Calculated properties

According to r2SCAN+D3(BJ)-ATM, Ge3SiC (Cm, monoclinic) has a density of electronic states g(E) within roughly 0.4 eV on either side of the Fermi level of 0.043 states/eV per atom.
At the hybrid DFT (HSE06) level, RuSrSi3 (I4mm, tetragonal) shows a density of electronic states g(E) within roughly 0.2 eV on either side of the Fermi level of 0.377 states/eV per atom.
At the DFT-PBEsol level, the (1 0 0) facet of AlSc6N7 (C2/m, monoclinic) (thickness t = 9.8 Å) shows an ionization potential (IP) of 3.53 eV.
According to DFT-PBEsol, the (001) surface of InNiO3 (Pnma) (10.2 Å film) has a density of electronic states g(E) within roughly 0.2 eV on either side of the Fermi level of 0.313 states/eV per atom, a near-EF spin polarization of -16.42 % and a largest atomic spin magnetic moment of 0.630 Bohr magnetons.